reaction Cu(CF3C(O)CC(CF3)O)(cod)* → Cu(cod)* + CF3C(O)CC(CF3)O* on Al-terminated θ-CuAl2(001), cod: 1,5-cyclooctadiene by rev-vdW-DF2 → magnitude of the transition state's imaginary frequency (rigid slab) 30 cm-1, net Bader charge on the adsorbate in the transition state -5.74 e, zero-point correction to the forward barrier 0.00 eV